Calculated properties

Cu5Zn7 in C2/m by r²SCAN => E_f -0.1 eV/atom